Calculated properties

compound  space group  system  method  remark  substitution energy [eV]
Ba3SrPt2O9  P-3m1  Cs substituting for Ba (9-fold site), 1 in 6  BEEF-vdW  doubtful: it includes the strain energy of another functional's geometry  4.10
LuAuAl  #157  Hf_{Lu}, site fraction 1/9  DFT-r2SCAN  -  0.76
double perovskite Sr2AlTaO6  Fm-3m  Fe substituting for Ta, 1 in 4  DFT-r2SCAN  -  7.62
Ti4InN2S  P-6m2  Tl substituting for In, 1 in 4  optB86b-vdW  doubtful: it includes the strain energy of another functional's geometry  0.43